{"compound": "ScAl3N4", "space_group": "No. 38", "system": "P = 5 GPa", "method": "PBEsol", "lowest optical phonon at the zone centre (negative if imaginary) [cm⁻¹]": 168.9, "mean lattice thermal conductivity at 300 K [W/(m K)]": 84.39, "mean lattice thermal conductivity at 300 K with a single isotope of each element [W/(m K)]": 84.46}
{"compound": "MgIn2SnN4", "space_group": "No. 121", "method": "GW (G0W0@r2SCAN)", "calculated smallest direct gap [eV]": 1.176}
{"compound": "ScInN2", "space_group": "No. 141", "system": "P = 2.5 GPa", "method": "HSE06", "calculated band gap [eV]": 2.55}
{"compound": "NaAg4Cl5", "space_group": "I4/mmm", "system": "+1.5% uniaxial strain along [001]", "method": "PET-MAD-S 1.6+D3(BJ) (machine-learned potential)", "remark": "without LO-TO splitting", "highest zone-center phonon frequency [cm⁻¹]": 207}
{"compound": "LiBa2AgAs2", "space_group": "P-6m2", "method": "PBEsol", "remark": "doubtful", "mean electron effective mass [electron masses]": 0.05}
{"compound": "CdHg3O4", "space_group": "No. 6", "system": "(010) biaxial strain, ε = -2%", "method": "r2SCAN+D3(BJ)", "remark": "without LO-TO splitting", "highest zone-center phonon frequency [cm⁻¹]": 608}
{"compound": "SrZnO2", "space_group": "R-3m", "method": "mBJ", "mean electron effective mass [electron masses]": 0.37}
{"compound": "Al2PSb", "space_group": "No. 160", "system": "uniaxially strained by +2.25% along [0001], zero transverse strain", "method": "MACE-MPA-0 (machine-learned potential)", "remark": "without LO-TO splitting", "highest zone-center phonon frequency [cm⁻¹]": 401}
{"compound": "cubic barium difluoride", "method": "LDA", "calculated band gap [eV]": 6.57, "measured": "band gap 10.6 eV"}
{"compound": "Li2CdSnBr6", "space_group": "No. 146", "method": "HSE06", "volume [Å³ per atom]": 27.9}
{"compound": "Pb4S2SeTe", "space_group": "I-42m", "method": "HSE06", "calculated band gap [eV]": 0.77}
{"compound": "Zn3S2Te", "space_group": "No. 156", "system": "(0001) biaxial strain, ε = -1%", "method": "PBEsol", "volume [Å³ per atom]": 21.6}
{"compound": "RbPbSbBr2Cl4", "space_group": "No. 5", "method": "HSE06", "mean distance from Cl to its 2 nearest neighbours [Å]": 2.788, "mean distance from Br to its 2 nearest neighbours [Å]": 2.932}
{"compound": "TaMo7", "space_group": "No. 65", "method": "vdW-DF2", "remark": "doubtful: it includes the strain energy of another functional's geometry", "formation energy [eV per atom]": 0.01}
{"compound": "B2NP", "space_group": "No. 31", "system": "-2.25% uniaxial deformation along [010]", "method": "PBEsol", "lowest optical phonon at the zone centre (negative if imaginary) [cm⁻¹]": 205.6, "mean lattice thermal conductivity at 300 K [W/(m K)]": 80.95, "mean lattice thermal conductivity at 300 K with a single isotope of each element [W/(m K)]": 85.68}
{"compound": "TaNbCo3Cu", "space_group": "R3m", "system": "+1.5% biaxial strain in the (0001) plane", "method": "PBEsol", "volume [Å³ per atom]": 12.7}